With r2SCAN, we obtain for the (11-20) surface of Ca2AgAuAs2 in P-6m2 (8.8 Å film) a calculated band gap of 0.79 eV.

Calculations on TiV$_{5}$ in Cmmm with HSE06 yield a calculated band gap of 0.00 eV.

Calculations on ScTaS4 in P2/m with sX-LDA yield a calculated band gap of 0.31 eV.

Calculations on Pd$_{6}$CuAl$_{2}$(100) in Fmmm (8.0 Å film) with HSE12s yield a calculated band gap of 0.00 eV.